DFT results

compound & symmetry & functional & result & observed \\
\hline
Cs$_2$HfBr$_5$I & #107 & PBEsol & elastic modulus C$_{33}$ 16.30 GPa; elastic modulus C$_{44}$ 7.59 GPa; Poisson's ratio (Voigt–Reuss–Hill average) 0.264; speed of sound (longitudinal, polycrystalline) 1.959 km/s; isotropic aggregate V$_S$ 1.110 km/s; Debye temperature (elastic) 110.9 K & - \\
Ti$_2$W$_5$C$_3$N$_4$ & #156 & PBEsol & elastic modulus C$_{33}$ 790.7 GPa; elastic modulus C$_{44}$ 195.4 GPa; Poisson's ratio (Voigt–Reuss–Hill average) 0.240 & - \\
Sc4Zn & I4/mmm & PBEsol & elastic modulus C$_{33}$ 84.47 GPa; elastic modulus C$_{44}$ 46.09 GPa; Poisson's ratio (Voigt–Reuss–Hill average) 0.269; speed of sound (longitudinal, polycrystalline) 5.284 km/s; isotropic aggregate V$_S$ 2.971 km/s; Debye temperature (elastic) 353.5 K & - \\
Ta3Ni4 & I4/mmm & PBEsol & elastic modulus C$_{33}$ 373.1 GPa; elastic modulus C$_{44}$ 102.2 GPa; Poisson's ratio (Voigt–Reuss–Hill average) 0.333; speed of sound (longitudinal, polycrystalline) 5.064 km/s; isotropic aggregate V$_S$ 2.536 km/s; Debye temperature (elastic) 355.5 K & - \\
YZr3Cu2 & P4mm & PBEsol & elastic modulus C$_{33}$ 138.3 GPa; elastic modulus C$_{44}$ 55.52 GPa; Poisson's ratio (Voigt–Reuss–Hill average) 0.311; speed of sound (longitudinal, polycrystalline) 4.740 km/s; isotropic aggregate V$_S$ 2.483 km/s; Debye temperature (elastic) 306.0 K & - \\
Rh2Co5 & R-3m & PBEsol & elastic modulus C$_{33}$ 454.0 GPa; elastic modulus C$_{44}$ 102.3 GPa; largest on-site spin moment 1.793 Bohr magnetons; Poisson's ratio (Voigt–Reuss–Hill average) 0.281; speed of sound (longitudinal, polycrystalline) 6.283 km/s; isotropic aggregate V$_S$ 3.466 km/s & - \\
HfAuZn4 & P6/mmm & PBEsol & elastic modulus C$_{33}$ 206.8 GPa; elastic modulus C$_{44}$ 31.73 GPa; Poisson's ratio (Voigt–Reuss–Hill average) 0.325; speed of sound (longitudinal, polycrystalline) 4.095 km/s; isotropic aggregate V$_S$ 2.084 km/s; Debye temperature (elastic) 279.2 K & - \\
yttrium indium selenide (Y$_4$InSe$_3$) & #139 & PBEsol & elastic modulus C$_{33}$ 185.9 GPa; elastic modulus C$_{44}$ 25.14 GPa; Poisson's ratio (Voigt–Reuss–Hill average) 0.265; speed of sound (longitudinal, polycrystalline) 4.649 km/s; isotropic aggregate V$_S$ 2.630 km/s; Debye temperature (elastic) 299.8 K & - \\
Sn3SSe5 & P31m & r²SCAN+D3(BJ) & elastic modulus C$_{33}$ 28.03 GPa; elastic modulus C$_{44}$ 8.99 GPa; Poisson's ratio (Voigt–Reuss–Hill average) 0.245 & - \\
Mn5Ni & P-62m & r2SCAN & elastic modulus C$_{33}$ 551.9 GPa; elastic modulus C$_{44}$ 121.1 GPa; Poisson's ratio (Voigt–Reuss–Hill average) 0.337; speed of sound (longitudinal, polycrystalline) 7.095 km/s; isotropic aggregate V$_S$ 3.514 km/s; Debye temperature (elastic) 538.9 K & - \\
KBiSeTe & #160 & PBEsol & elastic modulus C$_{33}$ 46.26 GPa; elastic modulus C$_{44}$ 19.92 GPa; Poisson's ratio (Voigt–Reuss–Hill average) 0.261; speed of sound (longitudinal, polycrystalline) 3.075 km/s; isotropic aggregate V$_S$ 1.750 km/s; Debye temperature (elastic) 180.9 K & - \\
Nb-Mo compound Nb$_2$Mo$_3$ & #166 & PBEsol & elastic modulus C$_{33}$ 331.7 GPa; elastic modulus C$_{44}$ 115.0 GPa; Poisson's ratio (Voigt–Reuss–Hill average) 0.324; speed of sound (longitudinal, polycrystalline) 6.143 km/s; isotropic aggregate V$_S$ 3.136 km/s; Debye temperature (elastic) 414.1 K & Nb0.4Mo0.6 (alloy, bcc, Im-3m): Debye temperature = 429.4 K (calorimetric) \\